First-principles data

Formula	Symmetry	System	Functional	Remark	Result
N-for-O substitution in amorphous In-Zn oxide with 1 In to every 3 Zn	-	-	HSE06 (relaxed in HSE06)	a learned potential made the glass; not checked against measurements, and a related check on crystals missed; the sites that gave a value needn't be typical	standard deviation over sites of the reaction energy for filling the O vacancy from ½N2 (charge 0 when empty, -1 when filled, Fermi level at the CBM) 0.58 eV; standard deviation over sites of the reaction energy for filling the O vacancy from ½N2 (charge +2 when empty, -1 when filled, Fermi level at the CBM) 0.77 eV
P21/c HfO2 with 6.25% of the cations replaced by Er, charge-balanced by O vacancies at 1.56% site concentration	-	clamped to the polar phase's (111) plane at -2% biaxial strain, in its own lowest orientation, one quasi-random Hf30Er2O63 cell	r2SCAN+rVV10	the monoclinic phase is strongly distorted	volume/cation 34.28 Å^3; mean of the two in-plane normal stresses (positive in tension) -2.2 GPa
gas-phase reaction TiCl4(CO) → TiCl4 + CO	-	-	ωB97M-V//PBE0-D3(BJ)	not checked against measurements	reaction enthalpy for bond cleavage at 298 K -4.4 kJ mol⁻¹; reaction Gibbs free energy at 298 K and 1 bar -43 kJ mol⁻¹; reaction Gibbs free energy at 500 K and 1 bar -71 kJ mol⁻¹; reaction Gibbs free energy at 700 K and 1 bar -99 kJ mol⁻¹
otherwise clean Si(001)-2×1, with one Ge atom just under the site	-	reaction PH2* → PH* + H* (decomposition of an adsorbed fragment; the group's H moves to a surface Si atom that is two bonds from its site, and its P atom bonds to a surface Si atom that is bonded to its site) at the two atoms of one dimer (Si-PH2 and Si-H), 2.36 nm² cell	HSE06-D3(BJ)//r2SCAN+rVV10	r2SCAN+rVV10 missed its lab check on barriers; a bare dimer is flat rather than buckled in some state	reaction barrier 1.00 eV; reverse activation barrier Ea(rev) 1.06 eV
the aqueous cleavage of the Si-N bond of Si(NHSiH3)3-NH2 (a cluster model of silicon nitride) by water	-	3 further explicit waters, in pure water, associative path	PBE0-D3(BJ)/SMD//B3LYP-D4	this method missed its lab check; the change with temperature is unreliable; ωB97M-V's Si-N barriers are far below those from measured etch rates	common logarithm of the transition-state theory (TST) rate per bond per second in pure water at 80 °C -0.6; common logarithm of the transition-state theory (TST) rate per bond per second in pure water at 160 °C 0.2
asymmetric Σ9 (5 5 11)/(1 1 13) grain boundary with tilt axis [1-10] in face-centered cubic copper	-	-	RPBE	not checked against measurements; may depend on the cell's size	separation energy 2.11 J/m^2
gas-phase reaction TaMe5 + HF → TaMe4F + CH4	-	-	r2SCAN-D4//PBE0-D3(BJ)	-	ΔH_298K for the reaction -219.5 kJ mol⁻¹
ruthenium monosilicide	Pm-3m, cubic	isolated 1.77 nm thick (111) slab, 21 atomic layers, both faces Si-terminated	r²SCAN	this method missed its lab check on elements' work functions	work function 5.05 eV
gas-phase reaction Hf(CH3O)(MeCp)2(CH3) + C6H5OH → Hf(OC6H5)(CH3O)(MeCp)(CH3) + MeCpH	-	second reactant: a molecular model of a phenolic hydroxyl; surface modeled: an oxidised carbon mask, or a resist; MeCpH: 1-methylcyclopentadiene	ωB97M-V//ωB97X-D3(BJ)	not checked against measurements	298 K reaction enthalpy -9.1 kJ mol⁻¹; reaction free energy ΔG at 100 °C and 1 bar -21.1 kJ mol⁻¹; reaction free energy ΔG at 200 °C and 1 bar -22.9 kJ mol⁻¹; reaction free energy ΔG at 300 °C and 1 bar -24.5 kJ mol⁻¹; reaction free energy ΔG at 400 °C and 1 bar -25.8 kJ mol⁻¹
SiO2(101) (α-cristobalite, 4.9 single silanols/nm²)	-	band of the O-H stretch of hydrogen-bonded OH bonded to Si (the lower in wavenumber of 2 such; one mode per cell) at the reacting site after the step O-H* + HfCp(NMe2)3 → O-Hf(C5H5)(NMe2)2* + HNMe2, 1.6 nm² cell	r2SCAN+rVV10	such values missed their lab check in r2SCAN+rVV10; the product may have lower forms	harmonic vibrational frequency 2596 cm-1; harmonic frequency with H replaced by D 1914 cm-1
SiCl3F* → SiCl2F* + Cl* on the Si-terminated C54-TiSi2(111) surface	-	-	r2SCAN+rVV10//rev-vdW-DF2	not checked against measurements	reaction energy relative to isolated adsorbed species, without coadsorbate interactions -0.50 eV
clean Ru(0001)	-	reaction Ta(NMe2)5 → Ta(NMe2)4* + NMe2* (Ta(NMe2)5 = pentakis(dimethylamido)tantalum) at a full inhibitor layer of bis(dimethylamino)dimethylsilane (bound by SiMe2(NMe2)2 → SiC6H17N2* + ½ H2; 1.9 per nm²), 1.57 nm² cell	r2SCAN+rVV10	an unconfirmed saddle; the inhibitors move aside, over an unknown barrier	Ta–N distance of the forming or breaking bond in the activated complex 3.17 angstrom; N–Ru distance of the forming or breaking bond in the activated complex 3.62 angstrom
reaction Ti(CH3CH(CH3)OH)(CH3CH(CH3)O)2N* → Ti(CH3CH(CH3)O)2N* + CH3CH(CH3)OH* on N/Ti-terminated TiN(100)	-	-	rev-vdW-DF2	this method puts whole depositions too far uphill	reaction energy relative to isolated adsorbed species, without coadsorbate interactions 0.40 eV
acid-hydrolytic rupture of the Si–N linkage of Si(NH2)2(OH)-NHSiH3 (a molecular model of silicon nitride) by H3O⁺ in aqueous media	-	no further explicit waters, etchant at 1 mol/L, associative path	ωB97M-V/SMD//B3LYP-D4	this method missed its lab check; with so few waters the separated reactants lie too high, so the etchant seems too reactive	electronic energy of the reactant complex relative to the isolated reactants -123.7 kJ mol⁻¹; relative electronic energy of TS1 (Si–O formation and H transfer, separated reactants set to zero) -62.7 kJ mol⁻¹; electronic energy of INT1 (adduct) relative to the isolated reactants -196.7 kJ mol⁻¹; TS2 electronic energy (H transfer, vs. free reactants) -60.2 kJ mol⁻¹; electronic energy ΔE of intermediate 2 (adduct) referenced to the free reactants -173.1 kJ mol⁻¹; electronic energy of the third transition state (Si–N bond breaking) with respect to the separated reactants -138.1 kJ mol⁻¹
W on Ga's site with added F near the interface of amorphous SiO2 on amorphous InGaZnO4 (model 2)	-	2.5 Å into the amorphous InGaZnO4 from interface 1	HSE	one site in one model; this method missed its lab check	A_iso(183W) of the atom with the highest spin population, q = +1 -72.3 MHz
the reaction CH2NH* → CHNH* + H* on Si-terminated NiSi2(111)	-	-	optB88-vdW//rev-vdW-DF2	not checked against measurements	reaction energy relative to isolated adsorbed species, without coadsorbate interactions 0.46 eV